We ran r2SCAN meta-GGA on trigonal In<sub>2</sub>Ga<sub>2</sub>PAs<sub>3</sub> (P3m1) (external pressure of 6 GPa) (remark: without LO-TO splitting) and found that its highest-frequency Γ mode without LO–TO splitting is 358 cm⁻¹.

We ran HSE06 hybrid DFT on Ti2NiAl8 (P4/mmm) (on the lattice of Zr2NiAl8) and found that its calculated band gap E<sub>g</sub> is 0.0 eV.

We ran DFT (PBEsol) on orthorhombic Zr<sub>3</sub>Ga<sub>5</sub> (Pmmm) and found that its incompressibility is 111 GPa.

We ran DD-r²SCANH on Cs2Na2ZrS3Se (P1) (on the lattice of Cs2Ag2ZrS3Se) and found that its calculated band gap E<sub>g</sub> is 4.5 eV.

We ran AM05 on tetragonal PtAg<sub>2</sub>In (I-4m2) and found that its volume is 17 Å^3/atom.

We ran HSE06 hybrid DFT on orthorhombic Fe<sub>3</sub>Co<sub>2</sub> (Fmmm) and found that its N(E) within ~0.4 eV of E<sub>F</sub> is 0.311 states/eV per atom, its electron spin polarization in an energy window around E<sub>F</sub> is -30.92 % and its largest on-site spin moment is 3.101 μB.

We ran r2SCAN meta-GGA on trigonal Co<sub>2</sub>Al<sub>2</sub>Si (P-3m1) (uniaxially strained by +1% along [0001]) and found that its frequency of the lowest Γ-point optical mode (negative values denote imaginary frequencies) is 228.9 cm⁻¹.

When trigonal Au<sub>2</sub>CrO<sub>2</sub> (P-3m1) ((0001) biaxial strain, ε<sub>∥</sub> = +1%, ε<sub>⊥</sub> = 0) is calculated with HSE06 hybrid DFT (remark: without LO-TO splitting), the highest-frequency Γ mode without LO–TO splitting is 588 cm⁻¹.

When monoclinic BiGaO<sub>3</sub> (Cm) is calculated with DFT-LDA, the ΔH<sub>f</sub> is -1.7 eV/atom.

When Li2AlGaI8 (C2) is calculated with PET-OMat-S (machine-learned potential), the incompressibility is 4 GPa.

When monoclinic Rb<sub>2</sub>NaGaI<sub>4</sub> (P2/m) is calculated with r2SCAN meta-GGA, the minimum first-shell distance around I is 3.316 Å and the longest I–X distance (X = first-shell neighbor) is 3.668 Å.

We ran r2SCAN meta-GGA on YLuV2O8 (I-4m2) (remark: doubtful) and found that its directionally averaged hole effective mass (harmonic mean) is 4.976 m_0.

We ran HSE06 hybrid DFT on trigonal GaAl<sub>3</sub>N<sub>3</sub>As (P3m1) (remark: doubtful: it includes the strain energy of another functional's geometry) and found that its ΔH<sub>f</sub> is -0.9 eV/atom.

We ran DFT-LDA on pyrite-type PdN<sub>2</sub> (Pa-3) (remark: doubtful: it includes the strain energy of another functional's geometry) and found that its ΔH<sub>f</sub> is 0.2 eV/atom.

When tetragonal Sn<sub>2</sub>GeSi (P-4m2) ((001) biaxial strain, ε<sub>∥</sub> = -1.5%, ε<sub>⊥</sub> = 0) is calculated with evGW@r²SCAN, the calculated band gap E<sub>g</sub> is 0.6 eV.

We ran r²SCAN+D3(BJ) on trigonal ZrPt<sub>2</sub>SSe<sub>5</sub> (P3m1) (remark: doubtful: the gap is so narrow that the bands may be crossed or inverted) and found that its calculated minimum direct band gap is 0.917 eV.